DFT results

triclinic Pt2Au13 intermetallic [P-1], neutral platinum vacancy defect (Vac_Pt), 30 atoms/cell / DFT (r2SCAN) / average outward breathing displacement of the defect's nearest neighbours -0.035 Å / maximum host-atom displacement Δr_max 0.086 Å
tetragonal lanthanum copper manganese germanide (La2Cu3MnGe4) [P-4m2], neutral lanthanum vacancy defect (Vac_La), 30 atoms/cell / DFT (r2SCAN) / average outward breathing displacement of the defect's nearest neighbours -0.028 Å / maximum host-atom displacement Δr_max 0.089 Å
rhombohedral La2Ir3Ga intermetallic [R-3m], neutral lanthanum vacancy defect (Vac_La), 24 atoms/cell / DFT (r2SCAN) / average outward breathing displacement of the defect's nearest neighbours -0.060 Å / maximum host-atom displacement Δr_max 0.805 Å
YOs2Si2 [I4/mmm], neutral Si vacancy, 25-atom cell / DFT (r2SCAN) / average outward breathing displacement of the defect's nearest neighbours -0.185 Å / maximum host-atom displacement Δr_max 0.256 Å
CuInTe2 [R3m], neutral Cu-on-In antisite, 28-atom cell / DFT (r2SCAN) / average outward breathing displacement of the defect's nearest neighbours -0.224 Å / maximum host-atom displacement Δr_max 0.278 Å
Li4NpO5 [I4/m], neutral Li vacancy, 30-atom cell / DFT-PBEsol / average outward breathing displacement of the defect's nearest neighbours 0.106 Å / maximum host-atom displacement Δr_max 0.137 Å
rhombohedral CaMg2Co9 intermetallic [R-3m], neutral magnesium vacancy defect (Vac_Mg), 36 atoms/cell / DFT-PBEsol / average outward breathing displacement of the defect's nearest neighbours -0.016 Å / maximum host-atom displacement Δr_max 0.106 Å
tetragonal Au2Ag intermetallic [I4/mmm], neutral silver vacancy defect (Vac_Ag), 27 atoms/cell / DFT (r2SCAN) / average outward breathing displacement of the defect's nearest neighbours -0.043 Å / maximum host-atom displacement Δr_max 0.065 Å
CaRh4P3 [P4/mmm], neutral P-on-Ca antisite, 32-atom cell / DFT (r2SCAN) / average outward breathing displacement of the defect's nearest neighbours -0.018 Å / maximum host-atom displacement Δr_max 0.102 Å
monoclinic HgZn5SeTe5 [Cm], neutral zinc vacancy defect (Vac_Zn) (site 1 of 5), 36 atoms/cell / DFT (r2SCAN) / average outward breathing displacement of the defect's nearest neighbours -0.157 Å / maximum host-atom displacement Δr_max 0.315 Å
MnNi5P [P4/mmm], neutral Ni-on-P antisite, 28-atom cell / DFT (r2SCAN) / average outward breathing displacement of the defect's nearest neighbours 0.067 Å / maximum host-atom displacement Δr_max 0.068 Å
Mg14GaSn [P-6m2], neutral Sn-on-Mg antisite (next to 1 Ga, 10 Mg and 1 Sn), 32-atom cell / DFT (r2SCAN) / average outward breathing displacement of the defect's nearest neighbours 0.033 Å / maximum host-atom displacement Δr_max 0.392 Å
Mg6VZnO8 [P4/mmm], neutral O vacancy (next to 5 Mg and 1 Zn), 32-atom cell / hybrid DFT (HSE06) / average outward breathing displacement of the defect's nearest neighbours -0.023 Å / maximum host-atom displacement Δr_max 0.434 Å
tetragonal lithium indium gallium selenide (Li2InGaSe4) [I-4], neutral antisite gallium on the lithium sublattice (Ga_Li) (site 1 of 2), 40 atoms/cell / DFT (r2SCAN) / average outward breathing displacement of the defect's nearest neighbours 0.275 Å / maximum host-atom displacement Δr_max 0.287 Å
orthorhombic scandium gallium silicide (Sc4Ga3Si) [Pmm2], neutral scandium vacancy defect (Vac_Sc) (next to 3 Ga and 4 Si), 32 atoms/cell / DFT (r2SCAN) / average outward breathing displacement of the defect's nearest neighbours 0.012 Å / maximum host-atom displacement Δr_max 0.083 Å
tetragonal gallium nitride (GaN) [P4_2/mnm], neutral gallium vacancy defect (Vac_Ga), 32 atoms/cell / DFT (r2SCAN) / average outward breathing displacement of the defect's nearest neighbours 0.181 Å / maximum host-atom displacement Δr_max 0.224 Å